First-principles data

Compound & Space group & Case & Theory & Remark & Computed lowest direct bandgap [eV] \\
\hline
Hg4PbSe4Te & I-4m2, tetragonal & at the lattice parameters of CdHg4Se4Te & r2SCAN & - & 0.268 \\
As4CdGa2Ge & I-42m, tetragonal & - & PBE0-1/3 & - & 1.998 \\
AsCdCs & P4/nmm, tetragonal & - & r2SCANh & - & 1.022 \\
CaO2 & C2/c & -3% biaxial strain in the (001) plane & HSE06 & - & 5.210 \\
InTe2Y & Amm2, orthorhombic & - & r2SCAN & doubtful: the gap is so narrow that the bands may be crossed or inverted & 0.252 \\
RbKLiTiOF5 & Imm2 & - & optB86b-vdW & - & 4.120 \\
Mg3BeN2O & P4/mmm & - & WC & - & 1.444 \\
Pb5SrTe6 & C2/m, monoclinic & +4.5% (010) biaxial strain & r2SCAN & - & 1.312 \\